First-principles data

When the reaction CH3CNCH3* → CH3NCCH2* + H* on Al/Sc-terminated Al3Sc(111) is calculated with optB88-vdW//rev-vdW-DF2 (remark: not checked against measurements), the reaction energy (each species adsorbed separately) is 0.02 eV.